Simulation summary

ScSb₃Se₄Te₂ (Cm) / r²SCAN+rVV10 (remark: doubtful: it includes the strain energy of another functional's geometry) / formation energy from the elements -0.60 eV/atom
SmNaSe₂ (R-3m) / r2SCAN meta-GGA / V/N 26.9 Å³ per atom
TiCoGe (P-62m), -0.8% uniaxial strain along [0001] / DFT (PBEsol) / a-axis lattice constant 6.106 Å / lattice parameter c 3.690 Å / theoretical density 7.501 g/cm3 / average nearest-neighbor distance 2.438 Å / min. Co–1NN distance 2.364 Å / distance from Co to its farthest first-shell neighbor 2.934 Å [observed: unstrained TiCoGe (Fe2P type, P-62m): a = 6.222, c = 3.728 Å]
RuCr₄ (I4/m), -3% equibiaxial strain in (100) / r2SCAN meta-GGA / mean density of states in a window of roughly ±0.2 eV centred on EF 1.038 states/eV per atom / elastic strain energy 32.21 meV atom⁻¹ / average in-plane stress (tensile positive) -15.28 GPa
RhRuZr₆ (I4/mmm) / r²SCAN+SOC / mean density of states in a window of roughly ±0.2 eV centred on EF 0.926 states/eV per atom
Al₃FeMn₂ (P4/mmm), -2% equibiaxial strain in (001) / SOGGA / mean density of states in a window of roughly ±0.4 eV centred on EF 0.869 states/eV per atom / maximum local spin moment 2.050 Bohr magnetons
Ga₂Ir₃Ta (P4/mmm), under an applied pressure of 5 GPa / r²SCAN+rVV10 / V/N 14.2 Å³ per atom
Pd₄Pt₂TiZr (P4/mmm) / SevenNet-0 (machine-learned potential) / single-crystal elastic constant C44 57.80 GPa / Poisson's ratio from the Hill-averaged bulk and shear moduli 0.371 / longitudinal sound velocity vl (polycrystalline) 4.621 km s⁻¹ / transverse elastic wave velocity in the polycrystal 2.090 km s⁻¹ / ΘD (elastic) 278.6 K
UGeO₄ (I4₁/amd) / DFT (PBEsol) (remark: without LO-TO splitting) / highest-frequency Γ mode without LO–TO splitting 756 cm-1
PdNb₂Se₄ (C2/m) / DFT (PBEsol) / theoretical density 7.521 g/cm3 / average nearest-neighbor distance 2.578 Å / a-axis lattice constant 13.46 Å / cell parameter along the b axis 3.474 Å / lattice parameter c 6.375 Å / conventional unit cell angle β 115.7 degrees
Cd₃SeTe₂ (Immm) / GAM / mean density of states in a window of roughly ±0.4 eV centred on EF 0.329 states/eV per atom
C₁₈H₁₀Cl₂N₂O₄ (P2₁/c) / r²SCAN+D3(BJ) (remark: doubtful: a label or description may not fit the structure that was computed) / min. H–1NN distance 1.080 Å / distance from H to its farthest first-shell neighbor 1.084 Å
Ti₂PdCo (Pm) / r2SCAN meta-GGA / calculated band gap 0.00 eV
Mn2Ni4SiGe (P4/mmm) / r2SCAN meta-GGA (remark: doubtful) / formation energy from the elements -0.37 eV/atom
Au₅Cr₃ (Cmmm), under an applied pressure of 6 GPa / PBEsol+DMFT (remark: not the ground state) / maximum long-time d-shell magnetic moment in the paramagnetic phase 4.430 Bohr magnetons / highest instantaneous on-site magnetic moment of the d electrons 4.500 Bohr magnetons
Nb₅LaK₂O₁₅ (P4/mbm), -2.4% equibiaxial strain in (001) / DD-PBE0 / calculated direct band gap 3.819 eV
InHf₃O (Cmcm), +1.5% equibiaxial strain in (001) / r2SCAN meta-GGA / a-axis lattice constant 3.313 Å / cell parameter along the b axis 11.66 Å / lattice parameter c 9.242 Å / theoretical density 12.39 g/cm3 / average nearest-neighbor distance 2.393 Å / min. In–1NN distance 2.937 Å
Si₂Te₅ (C2/m) / r2SCAN meta-GGA / mean Si-site bond distance (CN = 3) 2.605 Å
Al₂AuNi₃ (P6/mmm), in the unit cell of Ni₃AuIn₂ / EV93 / spin polarisation of the electronic states near the Fermi level -8.63 %
Ni₃Pt₄Co (I4/mmm) / DFT (PBEsol) / a-axis lattice constant 3.784 Å / lattice parameter c 14.38 Å / theoretical density 16.38 g/cm3 / average nearest-neighbor distance 2.604 Å
COSe (R3m), +1.5% equibiaxial strain in (10-10) / DFT-LDA / V/N 20.2 Å³ per atom
SnBeGe₂As₄ (I-42m) / r2SCAN meta-GGA / V/N 23.3 Å³ per atom
PtTiHfS₆ (Cm), in the unit cell of HfZrPtS₆ / DFT-LDA / calculated band gap 0.61 eV
C16H12Te2 (P21) / HSE06+D3 / calculated direct band gap 2.777 eV / orientationally averaged effective hole mass (harmonic average) 2.491 mₑ